Simulation summary

We ran GGA-PBEsol on tetragonal HfO2 (hafnium dioxide) in P4_2/nmc ((001) in-plane biaxial strain of +4.5%, no out-of-plane cell relaxation) and found that its frequency of the lowest Γ-point optical mode (negative values denote imaginary frequencies) is -101.2 cm⁻¹, its one-third of the trace of the high-frequency dielectric tensor is 5.178, its directionally averaged long-wavelength refractive index is 2.276 and its refractive index difference ne − no is -0.203. In the lab, unstrained HfO2 (phase not stated) shows an electronic permittivity of 4 (from refractive index squared) and a refractive index of 2.08 (at 600 nm, 298 K). When CdMg3Sn2O8 in Imm2 is calculated with MACE-MPA-0 (machine-learned potential), the E_f is -2.2 eV per atom. When tetragonal Al2 Pb1 Te4 in I422 is calculated with rev-vdW-DF2 (remark: without LO-TO splitting), the highest-frequency Γ mode without LO–TO splitting is 338 cm⁻¹. When NaI in Fm-3m (+1% biaxial strain in the (111) plane, other dimensions held) is calculated with TPSS, the hole eff. mass (directional harmonic avg.) is 0.839 mₑ, the E_strain is 0.350 meV atom⁻¹ and the half-trace of the in-plane stress tensor (compression negative) is 0.348 GPa. When a sheet of PbO (+2% biaxial strain in its plane) is calculated with HSE06@PBE, the theoretical energy gap is 3.4 eV. When rutile SnO2 in P42/mnm (-1.2% biaxial strain in the (110) plane) is calculated with GGA-PBE, the theoretical energy gap is 1.3 eV. In experiments on unstrained SnO2 (rutile, P42/mnm), the band gap is 3.7 eV. We ran GGA-PBE on orthorhombic ordered Sn0.5Ge1.5SiN4 in Imm2 ((001) biaxial strain, ε = +1%) and found that its conduction-band effective mass is 0.24 mₑ. We ran GGA-PBE on rhombohedral K3 Sb1 Te4 in R3c and found that its a-axis length is 12.36 Å, its c is 14.77 Å, its theoretical density is 3.824 g/cm³, its average nearest-neighbor distance is 3.052 Å, its shortest bond length from Te to its first coordination sphere is 2.762 Å and its longest Te bond length in the first coordination shell is 2.772 Å. When Ga4TeSe3 in P3m1 is calculated with LDA (remark: doubtful: the gap is so narrow that the bands may be inverted), the conduction-band effective mass is 0.06 mₑ. We ran GGA-PBEsol on tetragonal ordered YSc2.5Ga0.5N4 in P4/mmm ((001) in-plane biaxial strain of +2%, no out-of-plane cell relaxation) and found that its average nearest-neighbor distance is 2.214 Å, its shortest bond length from Sc to its first coordination sphere is 2.186 Å and its longest Sc bond length in the first coordination shell is 2.342 Å. We ran GW (G0W0@PBE) on SnSiC2 in P-4m2 (+1% biaxial strain in the (100) plane) and found that its theoretical energy gap is 1.6 eV. When rhombohedral As1 Ga1 P2 S6 in R3 is calculated with rVV10 (remark: doubtful: the cell is unstable against strain in DFT), the elastic tensor component C11 is 35.13 GPa, the elastic tensor component C12 is 61.14 GPa, the elastic tensor component C13 is 8.24 GPa, the elastic tensor component C33 is 28.25 GPa and the elastic tensor component C44 is 6.04 GPa. When rhombohedral Bi1 O6 Sc1 Ti2 in R3 is calculated with SevenNet-0 (machine-learned potential) (remark: doubtful: it relaxed to a cell whose proportions differ from the given one's by over 8%), the frequency of the lowest Γ-point optical mode (negative values denote imaginary frequencies) is 79.58 cm⁻¹. We ran PET-OMat-S (machine-learned potential) on orthorhombic Co2 Ru2 Ta1 Ti1 in Imm2 and found that its atomic volume is 14 Å³ per atom. When rhombohedral ordered Ta0.4Nb0.6C in R-3m ((0001) biaxial strain, ε = -1%) is calculated with GGA-PBE, the a-axis length is 3.136 Å, the c is 39.09 Å, the theoretical density is 10.48 g/cm³, the average nearest-neighbor distance is 2.224 Å, the shortest bond length from Nb to its first coordination sphere is 2.227 Å and the longest Nb bond length in the first coordination shell is 2.244 Å. When cubic Mg1 Ni3 Si1 in Pm-3m is calculated with revTPSS, the atomic volume is 15 Å³ per atom.